First-principles data

the gas-phase reaction Ga(iPr)3 → Ga(iPr)2 + iPr / PBE0-D3(BJ) / R(Ga-C_LG) in the reactant, LG = leaving group 1.987 angstrom / total WMBO to the leaving ligand 0.83 / reciprocal of the compliance constant of the bond that breaks 206 N/m / atoms-in-molecules (AIM) charge on the leaving ligand in the reactant -0.42 e / electronic bond dissociation energy without fragment relaxation 309 kJ/mol
the gas-phase reaction GaMe2(acac) → GaMe(acac) + Me, acac: acetylacetonato / PBE0-D3(BJ) / R(Ga-C_LG) in the reactant, LG = leaving group 1.952 angstrom / total WMBO to the leaving ligand 0.86 / reciprocal of the compliance constant of the bond that breaks 239 N/m / atoms-in-molecules (AIM) charge on the leaving ligand in the reactant -0.43 e / electronic bond dissociation energy without fragment relaxation 371 kJ/mol
gas-phase reaction GaH2(vinyl) → GaH2 + vinyl / PBE0-D3(BJ) / R(Ga-C_LG) in the reactant, LG = leaving group 1.938 angstrom / total WMBO to the leaving ligand 0.92 / reciprocal of the compliance constant of the bond that breaks 255 N/m / atoms-in-molecules (AIM) charge on the leaving ligand in the reactant -0.43 e / electronic bond dissociation energy without fragment relaxation 380 kJ/mol
gas-phase reaction GaMeF2 → GaF2 + Me / PBE0-D3(BJ) / R(Ga-C_LG) in the reactant, LG = leaving group 1.922 angstrom / total WMBO to the leaving ligand 0.91 / reciprocal of the compliance constant of the bond that breaks 259 N/m / atoms-in-molecules (AIM) charge on the leaving ligand in the reactant -0.29 e / electronic bond dissociation energy without fragment relaxation 363 kJ/mol
gas-phase reaction GaMe2(OiPr) → GaMe(OiPr) + Me / PBE0-D3(BJ) / R(Ga-C_LG) in the reactant, LG = leaving group 1.953 angstrom / total WMBO to the leaving ligand 0.87 / reciprocal of the compliance constant of the bond that breaks 234 N/m / atoms-in-molecules (AIM) charge on the leaving ligand in the reactant -0.40 e / electronic bond dissociation energy without fragment relaxation 354 kJ/mol
gas-phase reaction Ga(iBu)Cl2 → GaCl2 + iBu / PBE0-D3(BJ) / R(Ga-C_LG) in the reactant, LG = leaving group 1.948 angstrom / total WMBO to the leaving ligand 0.88 / reciprocal of the compliance constant of the bond that breaks 230 N/m / atoms-in-molecules (AIM) charge on the leaving ligand in the reactant -0.26 e / electronic bond dissociation energy without fragment relaxation 338 kJ/mol
gas-phase reaction GaMe2Ph → GaMe2 + Ph / PBE0-D3(BJ) / R(Ga-C_LG) in the reactant, LG = leaving group 1.955 angstrom / total WMBO to the leaving ligand 0.85 / reciprocal of the compliance constant of the bond that breaks 240 N/m / atoms-in-molecules (AIM) charge on the leaving ligand in the reactant -0.46 e / electronic bond dissociation energy without fragment relaxation 379 kJ/mol
gas-phase reaction GaEtCl2 → GaCl2 + Et / PBE0-D3(BJ) / R(Ga-C_LG) in the reactant, LG = leaving group 1.943 angstrom / total WMBO to the leaving ligand 0.88 / reciprocal of the compliance constant of the bond that breaks 237 N/m / atoms-in-molecules (AIM) charge on the leaving ligand in the reactant -0.27 e / electronic bond dissociation energy without fragment relaxation 330 kJ/mol
gas-phase reaction GaH2(iPr) → GaH2 + iPr / PBE0-D3(BJ) / R(Ga-C_LG) in the reactant, LG = leaving group 1.974 angstrom / total WMBO to the leaving ligand 0.87 / reciprocal of the compliance constant of the bond that breaks 217 N/m / atoms-in-molecules (AIM) charge on the leaving ligand in the reactant -0.39 e / electronic bond dissociation energy without fragment relaxation 315 kJ/mol
gas-phase reaction GaMe2Et → GaMe2 + Et / PBE0-D3(BJ) / R(Ga-C_LG) in the reactant, LG = leaving group 1.971 angstrom / total WMBO to the leaving ligand 0.86 / reciprocal of the compliance constant of the bond that breaks 220 N/m / atoms-in-molecules (AIM) charge on the leaving ligand in the reactant -0.42 e / electronic bond dissociation energy without fragment relaxation 334 kJ/mol